Calculated properties

- gas-phase dissociative ionization e⁻ + Cu(OH)(iPr-amd) → Cu(OH)⁺ + iPr-amd + 2 e⁻, iPr-amd: N,N'-diisopropylacetamidinato: r2SCAN-D4//ωB97X-D3(BJ) (remark: not checked against measurements) thermochemical onset at 0 K 12.21 eV
- gas-phase dissociative electron attachment e⁻ + Ti(vinyl)(NMe2)3 → Ti(NMe2)3⁻ + C2H3: ωB97M-V//ωB97X-D3(BJ) (remark: not checked against measurements; a ground state's spin is unsure) thermochemical onset at 0 K 3.05 eV
- the gas-phase dissociative electron attachment e⁻ + CrO2(OH)(OtBu) → CrO2(OtBu) + OH⁻: PBE0-D3(BJ)//ωB97X-D3(BJ) (remark: not checked against measurements; the double hybrid and the other functionals disagree) thermochemical onset at 0 K 1.71 eV
- the gas-phase ion-pair formation e⁻ + SnCl3(OEt) → SnCl3⁻ + OEt⁺ (rearranged) + e⁻: CCSD(T)//ωB97X-D3(BJ) (remark: not checked against measurements) thermochemical onset at 0 K 5.43 eV